First-principles data

According to HSE06, the Cr_{Ga} defect in β-gallium(III) oxide (charge 0, spin 3/2, on the Ga site with 6 O at a mean 2.00 Å, about Cs symmetry, nucleus: Ga with 4 O at 1.83 to 1.86 Å, 3.3 Å from the atom with the most spin) (remark: the isotropic part lacks core polarization) has a Fermi contact term for ⁶⁹Ga of 8.86 MHz and an axial hyperfine coupling constant b of ⁶⁹Ga (with A∥ = a + 2b) of 0.77 MHz.